{"compound": "Nb₃C₂", "space_group": "#127", "method": "r²SCAN", "near-Fermi-level density of states (DOS, window half-width ≈ 0.4 eV) [states/eV per atom]": 0.429}
{"compound": "GaAgTi", "space_group": "#38", "system": "at the lattice parameters of ScAgGa", "method": "r²SCAN+SOC", "near-Fermi-level density of states (DOS, window half-width ≈ 0.4 eV) [states/eV per atom]": 0.824}
{"compound": "CaGeIn4Se8", "space_group": "R3m", "method": "r²SCAN+D3(BJ)", "near-Fermi-level density of states (DOS, window half-width ≈ 0.4 eV) [states/eV per atom]": 0.132}
{"compound": "Pd₂InCa", "space_group": "#123", "method": "r²SCAN", "near-Fermi-level density of states (DOS, window half-width ≈ 0.4 eV) [states/eV per atom]": 0.334, "highest Γ-point phonon frequency of the simulation cell [1/cm]": 256.6, "excess enthalpy over a mechanical mixture of Pm-3m CaPd and Pm-3m InPd [meV atom⁻¹]": -58.66}
{"compound": "NbF4", "space_group": "I4/mmm", "method": "vdW-DF2", "near-Fermi-level density of states (DOS, window half-width ≈ 0.4 eV) [states/eV per atom]": 0.650}
{"compound": "Ta₂Mg₂IBr₇", "space_group": "#8", "method": "LDA", "near-Fermi-level density of states (DOS, window half-width ≈ 0.4 eV) [states/eV per atom]": 0.405}
{"compound": "Cd₂Pt", "space_group": "#225", "method": "r²SCAN-L", "remark": "doubtful", "near-Fermi-level density of states (DOS, window half-width ≈ 0.4 eV) [states/eV per atom]": 0.351}
{"compound": "Mo3GaC2", "space_group": "P63/mmc", "system": "on the lattice of V3GaC2", "method": "PBEsol", "near-Fermi-level density of states (DOS, window half-width ≈ 0.4 eV) [states/eV per atom]": 0.621}
{"compound": "SnGe₅P₆", "space_group": "#8", "method": "r²SCAN", "near-Fermi-level density of states (DOS, window half-width ≈ 0.4 eV) [states/eV per atom]": 0.050}
{"compound": "Al₃MnTiZrHf", "space_group": "#156", "method": "LDA", "near-Fermi-level density of states (DOS, window half-width ≈ 0.4 eV) [states/eV per atom]": 0.826, "spin polarization near EF [%]": 11.00, "largest on-site spin moment [μB]": 2.039}
{"compound": "Ni₂Rh₃Ti₂HfB", "space_group": "#38", "method": "r²SCAN", "near-Fermi-level density of states (DOS, window half-width ≈ 0.4 eV) [states/eV per atom]": 0.428, "highest Γ-point phonon frequency of the simulation cell [1/cm]": 524.0, "excess enthalpy over a mechanical mixture of P-62m Hf₃Rh₃Ni₂B and P-62m Ti₃Rh₃Ni₂B [meV atom⁻¹]": 14.70}
{"compound": "IrPtAl2", "space_group": "Cmme", "method": "LDA", "near-Fermi-level density of states (DOS, window half-width ≈ 0.4 eV) [states/eV per atom]": 0.410}